r2SCAN with spin-orbit coupling gives half-Heusler HfPtPb an overall weight of one spin axis in the CB-edge spin texture with the r2SCAN meta-GGA of 33 % and a ΔE_valley (VBM, r2SCAN) of 0.000 meV.
DFT-r2SCAN gives Mg2Au2Ga (P-3m1) a net spin moment of 0.00 μ_B/atom.